First-principles data

We ran r²SCAN on HSE06 geometries on C on O's site next to interstitial Li in beta-Ga2O3 (C2/m) (charge 0, spin 1/2, on the O site with 4 Ga at a mean 2.01 Å, about C1 symmetry, nucleus: C with 4 Ga at 1.92 to 2.23 Å and 1 Li at 2.17 Å, part of the defect and with the most spin) (remark: this charge is never the stable one) and found that its integrated spin magnetization in the atom's Voronoi volume is 0.673 electrons.